PbMg4TeS2Se2 in #8 | PBEsol | average high-frequency dielectric constant: 8.477 | long-wavelength index of refraction (isotropic average): 2.912
GaAl3As3Bi in #160 | r2SCAN | cell volume per atom: 24.9 Å³ per atom
CsRbGeCl4 in #107, +2% strain applied along the [110] axis | PBEsol | calculated smallest valence-to-conduction band gap at the same k-point: 1.365 eV
Cr2Ru3Ir3 in Fmmm | PBEsol+SOC | net spin moment: 0.18 μB per atom
Ag2Cu2TiSe4 in #121 | HSE06 | calculated bandgap energy: 2.17 eV
SrPbSe2 in #166 | WC | calculated bandgap energy: 1.37 eV
TiPdZnAl in #216 | HSE03+SOC | DOS near E_F (about ±0.2 eV): 0.399 states/eV per atom | mean Fermi speed: 5.006 10⁵ m/s
YAgS2 in #113, in the unit cell of YAgSe2 | evGW0@r2SCAN | calculated bandgap energy: 2.39 eV
RbIO3 in Pmn21, on the lattice of CsIO3 | PBE0-1/3+SOC (remark: without LO-TO splitting) | highest optical phonon frequency at Γ: 849 cm^-1
Mn2CoIn in #216 | PBEsol (remark: not the ground state) | formation enthalpy: 0.27 eV atom⁻¹
AuInSn2 in #123 | HSE06 (remark: without LO-TO splitting) | highest optical phonon frequency at Γ: 106 cm^-1
Pt4Pd6LiCu in #139 | MACE-MPA-0 (machine-learned potential) | formation enthalpy: -0.12 eV atom⁻¹
ZnAlBO4 in #82, (001)-plane biaxial strain: -0.8% | vdW-DF-cx | strain energy per atom: 0.800 meV atom⁻¹ | mean in-plane stress σ_∥ (positive = tensile): -1.401 GPa
ZrTaSi2O7 in #5 | LDA (remark: doubtful: a missing or small moment may come from starting with too little spin, or none) | DOS near E_F (about ±0.4 eV): 0.256 states/eV per atom
Zr2PdSi2 in #71 | HSE06 (remark: doubtful: it includes the strain energy of another functional's geometry) | formation enthalpy: -1.06 eV atom⁻¹
ScRu2RhB2 in #65 | PET-OMat-S (machine-learned potential) | cell volume per atom: 12.7 Å³ per atom